First-principles data

- Cs3PdBr5 [P4/mbm]: r2SCAN+rVV10 formation energy per atom -1.51 eV/atom
- trigonal TaHS [#164]: r2SCAN+rVV10 d_NN(H–H) 1.82 Å, minimum tantalum–hydrogen bond distance d_min 1.91 Å, minimum tantalum–sulfur bond distance d_min 2.46 Å